Within DFT (PBE), neutral antisite phosphorus on the indium sublattice (PIn) (next to 3 As and 1 P) in In₂PAs [#160] (28-atom cell) is found to have an average outward movement of the atoms coordinating the defect site of -0.127 angstrom and a greatest distance moved by any host atom of 0.134 angstrom.
A neutral N-on-P antisite in Ga2Al2N3P [Cm] (32-atom cell) was studied in DFT (PBE), where its average outward movement of the atoms coordinating the defect site equals -0.251 angstrom and its greatest distance moved by any host atom equals 0.331 angstrom.
Within DFT (PBEsol), a neutral gallium vacancy (VGa) in GaAl₂As₂Sb [#156] (24-atom cell) is found to have an average outward movement of the atoms coordinating the defect site of -0.303 angstrom and a greatest distance moved by any host atom of 0.604 angstrom.
A neutral Al vacancy in Ga3AlP2Sb2 [Cm] (32-atom cell) was studied in r2SCAN meta-GGA, where its average outward movement of the atoms coordinating the defect site equals -0.140 angstrom and its greatest distance moved by any host atom equals 0.385 angstrom.